Simulation summary

Cd5SSe4 (I4/mmm)
functional: BEEF-vdW
density of states within about 0.2 eV of the Fermi level: 0.291 states/eV per atom

SiWCN (P3m1)
functional: AM05
density of states within about 0.2 eV of the Fermi level: 0.645 states/eV per atom
mean Fermi velocity: 2.729 10⁵ m/s

Heusler ScPd2In
functional: OFR2
density of states within about 0.2 eV of the Fermi level: 0.480 states/eV per atom
mean Fermi velocity: 6.593 10⁵ m/s

MgZrRh intermetallic (P4/nmm)
functional: HSE06 hybrid DFT
density of states within about 0.2 eV of the Fermi level: 0.419 states/eV per atom

FePd5 intermetallic (P-62m)
functional: rSCAN
density of states within about 0.2 eV of the Fermi level: 0.671 states/eV per atom
spin polarisation near the Fermi level: -53.33 %
largest spin moment on one atom: 3.531 μB

TiIrCu4 (F-43m)
functional: HSE12
density of states within about 0.2 eV of the Fermi level: 0.616 states/eV per atom

InAl5 intermetallic (P4/mmm)
functional: optB88-vdW
density of states within about 0.2 eV of the Fermi level: 0.455 states/eV per atom

zirconium tin selenide (ZrSn2Se6) (C2/m), in the ZrSn2S6 lattice
functional: rVV10
density of states within about 0.2 eV of the Fermi level: 0.198 states/eV per atom